Simulation summary

Formula  Space group  Functional  Calculated band gap [eV]
sodium copper carbide (NaCuC2)  P4/mmm  rev-vdW-DF2  1.01